{"compound": "CeNdH₂Br₄", "space_group": "P-6m2", "method": "r2SCAN+rVV10", "Ce 5d PDOS per atom integrated over occupied states": 1.8, "Ce 4f PDOS per atom integrated over occupied states": 1.2, "band center ε_4f − E_VBM of occupied Ce states [eV]": -0.32, "Nd 5d PDOS per atom integrated over occupied states": 1.9, "H 1s PDOS per atom integrated over occupied states": 1.2, "band center ε_1s − E_VBM of occupied H states [eV]": -3.54}
{"compound": "Ce₃Tl", "space_group": "Pm-3m", "method": "DFT-r2SCAN", "Tl 6p PDOS per atom integrated over occupied states": 2.1, "normalized first moment of the occupied Tl 6p projected density of states about EF [eV]": -1.23}
{"compound": "ScZr₂Sn", "space_group": "Cmcm", "method": "DFT-r2SCAN", "Sn 5p PDOS per atom integrated over occupied states": 3.4, "normalized first moment of the occupied Sn 5p projected density of states about EF [eV]": -2.22}
{"compound": "Sr₂LaSi₄", "space_group": "Immm", "method": "DFT-r2SCAN", "La 5d PDOS per atom integrated over occupied states": 2.3, "normalized first moment of the occupied La 5d projected density of states about EF [eV]": -2.26, "La 4f PDOS per atom integrated over occupied states": 0.2, "normalized first moment of the occupied La 4f projected density of states about EF [eV]": -1.37, "Si 3p PDOS per atom integrated over occupied states": 3.2, "normalized first moment of the occupied Si 3p projected density of states about EF [eV]": -3.29}
{"compound": "MgTiPd", "space_group": "P4/nmm", "method": "DFT-r2SCAN", "Ti 3d PDOS per atom integrated over occupied states": 2.9, "normalized first moment of the occupied Ti 3d projected density of states about EF [eV]": -1.38, "Pd 4d PDOS per atom integrated over occupied states": 9.4, "normalized first moment of the occupied Pd 4d projected density of states about EF [eV]": -3.67}
{"compound": "Sc13Ni6In", "space_group": "R-3m", "method": "DFT-r2SCAN", "In 5p PDOS per atom integrated over occupied states": 3.1, "normalized first moment of the occupied In 5p projected density of states about EF [eV]": -1.91}
{"compound": "Ba₂Fe(BO₃)₂", "space_group": "P-1", "method": "r2SCAN+U", "O 2p PDOS per atom integrated over occupied states": 5.1, "band center ε_2p − E_VBM of occupied O states [eV]": -3.86}
{"compound": "BaPt₂In", "space_group": "R-3m", "method": "DFT-r2SCAN", "In 5p PDOS per atom integrated over occupied states": 2.3, "normalized first moment of the occupied In 5p projected density of states about EF [eV]": -3.16}
{"compound": "La₅NiSn₂", "space_group": "Pbam", "method": "DFT-r2SCAN", "Sn 5s PDOS per atom integrated over occupied states": 1.4, "normalized first moment of the occupied Sn 5s projected density of states about EF [eV]": -6.89, "Sn 5p PDOS per atom integrated over occupied states": 3.0, "normalized first moment of the occupied Sn 5p projected density of states about EF [eV]": -1.52}
{"compound": "Li3Ce2PaSe6", "space_group": "C2/m", "method": "DFT-r2SCAN", "Se 4p PDOS per atom integrated over occupied states": 4.7, "normalized first moment of the occupied Se 4p projected density of states about EF [eV]": -3.86}
{"compound": "Sr2CaGe2N2", "space_group": "P21/m", "method": "DFT-r2SCAN", "Ge 4s PDOS per atom integrated over occupied states": 1.5, "normalized first moment of the occupied Ge 4s projected density of states about EF [eV]": -8.02, "Ge 4p PDOS per atom integrated over occupied states": 2.8, "normalized first moment of the occupied Ge 4p projected density of states about EF [eV]": -2.54, "N 2p PDOS per atom integrated over occupied states": 4.6, "normalized first moment of the occupied N 2p projected density of states about EF [eV]": -2.62}
{"compound": "Mg8InGa2", "space_group": "P-1", "method": "DFT-r2SCAN", "Ga 4p PDOS per atom integrated over occupied states": 3.4, "normalized first moment of the occupied Ga 4p projected density of states about EF [eV]": -2.65}